When monoclinic Cu₂La₃Si₄ in C2/m, #12 is calculated with DFT (r2SCAN), the average Bader charge of La is 1.49 e, the average Bader charge of Cu is -0.57 e and the average Bader charge of Si is -0.84 e. When monoclinic Cl₆PuRbTl in Cc, #9 is calculated with r2SCAN+U, the average Bader charge of Rb is 0.89 e, the average Bader charge of Tl is 0.81 e, the average Bader charge of Pu is 2.28 e and the average Bader charge of Cl is -0.66 e. We ran DFT (r2SCAN) on cubic BrNaO₃ in P2₁3, #198 and found that its average Bader charge of Na is 0.90 e, its average Bader charge of Br is 2.13 e and its average Bader charge of O is -1.01 e. When hexagonal CaLa₁₁ in P6/mmm, #191 is calculated with DFT (r2SCAN), the average Bader charge of Ca is 1.12 e and the average Bader charge of La is -0.10 e.